DFT results

Q: What does HSE06 give for monoclinic C23H13NO2 in P2_1/m, #11?
A: The calculated band gap is 2.33 eV.

Q: What does r²SCAN+U give for orthorhombic VPO4 (vanadium(III) phosphate) in Pnma, #62?
A: The electron mass (along c) is 3.6 m_e and the electron mass (along b) is 13 m_e.